Calculated properties

## orthorhombic ZrSe₃ (space group Cmcm, orthorhombic)
r2SCAN+D3(BJ) results
crystal density: 5.597 g/cm^3
nearest-neighbor distance averaged over all atoms: 2.541 angstrom
a-axis length: 5.424 angstrom
unit-cell parameter b: 19.09 angstrom
c-axis lattice parameter: 3.760 angstrom
average distance from the Zr site to its 8 nearest neighbors: 2.777 angstrom

## orthorhombic Co₅Fe (space group Cmmm, orthorhombic)
DFT (r2SCAN) results
crystal density: 8.837 g/cm^3
nearest-neighbor distance averaged over all atoms: 2.457 angstrom
a-axis length: 3.507 angstrom
unit-cell parameter b: 10.70 angstrom
c-axis lattice parameter: 3.512 angstrom
average distance from the Co site to its 12 nearest neighbors: 2.491 angstrom

## tetragonal Pd₂CuSn (space group P4/mmm, tetragonal)
DFT (r2SCAN) results
crystal density: 10.68 g/cm^3
nearest-neighbor distance averaged over all atoms: 2.769 angstrom
a-axis length: 4.009 angstrom
c-axis lattice parameter: 3.821 angstrom
average distance from the Sn site to its 12 nearest neighbors: 2.791 angstrom
observed: Pd2CuSn (cabriite, Pmmm): density 11.1 g/cm³ (directly measured, natural mineral)

## rhombohedral TlLaIn₂Cl₆ (space group R3, rhombohedral)
DFT-PBEsol results
crystal density: 3.819 g/cm^3
nearest-neighbor distance averaged over all atoms: 2.869 angstrom
a-axis length: 7.810 angstrom
average distance from the Tl site to its 6 nearest neighbors: 3.149 angstrom

## monoclinic Nb₃VCo₂Si₄ (space group C2, monoclinic)
DFT (r2SCAN) results
crystal density: 6.809 g/cm^3
nearest-neighbor distance averaged over all atoms: 2.370 angstrom
a-axis length: 6.140 angstrom
unit-cell parameter b: 7.659 angstrom
c-axis lattice parameter: 6.134 angstrom
angle β between the conventional lattice vectors a and c: 108.8 degrees

## tetragonal HfWO₄ (space group P4/nmm, tetragonal)
DFT (r2SCAN) results
crystal density: 11.48 g/cm^3
nearest-neighbor distance averaged over all atoms: 2.148 angstrom
a-axis length: 3.548 angstrom
c-axis lattice parameter: 9.793 angstrom
average distance from the W site to its 4 nearest neighbors: 2.135 angstrom

## trigonal HfSnS₂Se₂ (space group P3̄m1, trigonal)
HSE06+D3 results
crystal density: 5.838 g/cm^3
nearest-neighbor distance averaged over all atoms: 2.594 angstrom
a-axis length: 3.703 angstrom
c-axis lattice parameter: 24.88 angstrom
average distance from the Hf site to its 6 nearest neighbors: 2.602 angstrom

## monoclinic TaRuCu₃Pt (space group Cc, monoclinic)
DFT (r2SCAN) results
crystal density: 13.75 g/cm^3
nearest-neighbor distance averaged over all atoms: 2.497 angstrom
a-axis length: 8.409 angstrom
unit-cell parameter b: 4.945 angstrom
c-axis lattice parameter: 8.282 angstrom
angle β between the conventional lattice vectors a and c: 110.5 degrees